Computed values

Task: estimate the PBEsol result for M'-YTaO4.
Answer: minimum distance from Ta to any other atom 1.876 angstrom